DFT results

With PET-OMat-S (machine-learned potential), we obtain for Sb(As) in CaMgAsO4F (C2/c) (1 in 4) a substitution energy of 0.95 eV. Calculations on Ga(Si) (site 2 of 2) in W2TiSi2C5 (P3m1) (1 in 8) with DFT (PBEsol) yield a substitution energy of 0.91 eV.